Calculated properties

| Crystal | Space group | Functional | Remark | Elastic stiffness constant C<sub>11</sub> [GPa] | Elastic stiffness constant C<sub>12</sub> [GPa] | Elastic stiffness constant C<sub>13</sub> [GPa] | Elastic stiffness constant C<sub>33</sub> [GPa] | Elastic stiffness constant C<sub>44</sub> [GPa] |
|---|---|---|---|---|---|---|---|---|
| NaSr2Nb3O10 | P4/mmm | SevenNet-l3i5 (machine-learned potential) | doubtful: the cell is unstable against strain in DFT | 253.0 | 27.55 | 49.77 | 113.7 | -802.7 |